First-principles data

## Ge(100)-(2×1) with coadsorbed OH and H (one pair per dimer, all OH along one edge of the dimer row), band of the rock of CH3 bonded to Si (mixed with the antisymmetric Si-C stretch of CH3 bonded to Si; the 3rd highest in wavenumber of 3 such; 2 modes per cell) at the reacting site after the step O-H* + SiMe3(NMe2) → O-SiMe3* + HNMe2, 1.3 nm² cell
rev-vdW-DF2 results
remark: the product may have lower forms
harmonic vibrational frequency (intensity-weighted average): 669 cm-1

## hydroxylated monoclinic HfO2(-111) with terminal and bridging OH densities of 2.3 and 2.3 nm⁻² respectively, band of the O-H stretch of OH bonded to Hf (one mode per cell) at the reacting site before the step O-H* + Si(nPr)Cl3 → O-Si(nPr)Cl2* + HCl, 1.3 nm² cell
r²SCAN+rVV10 results
remark: such values missed their lab check in r2SCAN+rVV10
harmonic wavenumber: 3809 cm-1
anharmonic vibrational frequency in the Morse approximation: 3623 cm-1
harmonic wavenumber after deuteration (H → D): 2772 cm-1

## a-InGaZnO4 surface at a coverage of 6.9 OH/nm², band of the O-H stretch of OH bonded to Ga (one mode per cell) at the reacting site before the step O-HfCl3* + H2O → O-HfCl2(OH)* + HCl (earlier: HfCl4 binds at O-H and loses Cl as HCl), 1.2 nm² cell
rev-vdW-DF2 results
remark: such values missed their lab check in r2SCAN+rVV10; one small patch, and a learned potential made the glass; other bonds also changed, which the equation doesn't show
harmonic wavenumber: 3665 cm-1

## Si(100)-(2×1), with one H on each dimer atom, band of the antisymmetric stretch of H bonded to Ru and Si (one mode per cell) at the reacting site after the step Si-H* + Ru(EtCp)(dmpd) → Si-Ru(EtCp)* + Hdmpd (dmpd = 2,4-dimethylpentadienyl), 1.2 nm² cell
rev-vdW-DF2 results
remark: the product may have lower forms
harmonic wavenumber: 1029 cm-1